DFT results

We ran r2SCAN meta-GGA on In3LaNi [I4mm] and found that its calculated energy band gap is 0.00 eV. When La5PdSe8 [I-4] is calculated with HSE06 hybrid DFT, the calculated energy band gap is 1.48 eV. We ran HSE06 hybrid DFT on F6Sn2Zn [C2/m] and found that its calculated energy band gap is 4.58 eV. We ran r2SCAN meta-GGA on CaNiGa3 [Cmcm] and found that its calculated energy band gap is 0.00 eV. When CsO7P2Ru [C2] is calculated with HSE06 hybrid DFT, the calculated energy band gap is 2.54 eV. We ran HSE06 hybrid DFT on SrNiTeO6 [P312] and found that its calculated energy band gap is 3.21 eV. When Mg5S6Sc [C2/m] is calculated with HSE06 hybrid DFT, the calculated energy band gap is 0.74 eV. When F4RbSc [Cmcm] is calculated with HSE06 hybrid DFT, the calculated energy band gap is 8.69 eV. When MgSnSr [P6_3mc] is calculated with HSE06 hybrid DFT, the calculated energy band gap is 0.00 eV. When BaO11Ti6 [Cmc2_1] is calculated with r2SCAN+U, the calculated energy band gap is 0.65 eV. When Rb3Na(BO3)2 [P-3m1] is calculated with r2SCAN meta-GGA, the calculated energy band gap is 1.03 eV. When Ag2Cl8NbRb [P-1] is calculated with HSE06 hybrid DFT, the calculated energy band gap is 1.04 eV. We ran HSE06 hybrid DFT on OZr2 [P-31m] and found that its calculated energy band gap is 0.00 eV. We ran r2SCAN meta-GGA on Ca2CuGe6 [Amm2] and found that its calculated energy band gap is 0.00 eV. We ran HSE06 hybrid DFT on C10H6OS2 [P2_12_12_1] and found that its calculated energy band gap is 3.23 eV. When Cl8Ga2InNa [P-3] is calculated with r2SCAN+rVV10, the calculated energy band gap is 4.85 eV. When Fe8GeTi3 [R3m] is calculated with HSE06 hybrid DFT, the calculated energy band gap is 0.00 eV. We ran HSE06 hybrid DFT on O13P3W2 [P-1] and found that its calculated energy band gap is 0.97 eV. When C7H7BrN2O [P2_1] is calculated with HSE06 hybrid DFT, the calculated energy band gap is 4.59 eV. We ran HSE06 hybrid DFT on C11H24BrNO2 [P-1] and found that its calculated energy band gap is 5.81 eV. We ran r2SCAN+rVV10 on InPo2Rb [I4/mcm] and found that its calculated energy band gap is 1.01 eV. When K3Mg2Se6U [C2/m] is calculated with HSE06 hybrid DFT, the calculated energy band gap is 2.24 eV. When CoCs6O5Zn [Cm] is calculated with HSE06 hybrid DFT, the calculated energy band gap is 2.65 eV. We ran r2SCAN meta-GGA on LiS3SmSr [C2/m] (remark: 4f levels left out) and found that its calculated energy band gap is 1.94 eV. We ran HSE06 hybrid DFT on Rb3Tb2Te6Tm [C2/m] (remark: 4f levels left out) and found that its calculated energy band gap is 1.95 eV. When Tl4NpTe4 [C2/m] is calculated with r2SCAN+rVV10, the calculated energy band gap is 0.55 eV. When Ag2HfTe3 [P2_1/m] is calculated with HSE06 hybrid DFT, the calculated energy band gap is 0.71 eV. When Bi2CaInO6 [R3] is calculated with r2SCAN meta-GGA, the calculated energy band gap is 0.17 eV. We ran HSE06 hybrid DFT on InHfNbO6 [P-31c] and found that its calculated energy band gap is 4.25 eV. When GaN3Sr3 [Pnma] is calculated with r2SCAN meta-GGA, the calculated energy band gap is 1.48 eV. We ran HSE06 hybrid DFT on Na2LiPuI6 [R3] and found that its calculated energy band gap is 2.73 eV. When B2Na2O6Ti [C2/m] is calculated with HSE06 hybrid DFT, the calculated energy band gap is 4.11 eV.